| Crystal | Case | Functional | Remark | Vacuum-level difference ΔE_vac between the two sides (absolute value) [eV] |
|---|---|---|---|---|
| slab model of the orthorhombic Pca21 HfO2 (110) surface (free-standing, 8 cation layers) | polar axis c, with 3 NH3 taken up on each face per 36 Å² cell | PBEsol on r2SCAN+rVV10 geometries | not checked against measurements; some molecules are loosely bound and turn easily; sensitive to the arrangement of H | 0.01 |
| slab model of the orthorhombic Pca21 Hf0.5Zr0.5O2 (010) surface (free-standing, 8 cation layers) | polar axis c, Hf and Zr in alternate planes, with 2 H2O taken up on each face per 27 Å² cell | PBEsol on r2SCAN+rVV10 geometries | not checked against measurements; sensitive to the arrangement of H | 0.00 |
| slab model of the tetragonal ZrO2 (110) surface (P42/nmc, free-standing, 6 cation layers) | indexed on a 3.6 × 3.6 × 5.2 Å cell, with 1 H2O taken up on each face per 26 Å² cell | r2SCAN on r2SCAN+rVV10 geometries | not checked against measurements; it may have no barrier to the lower form; sensitive to the arrangement of H; only metastable | 0.09 |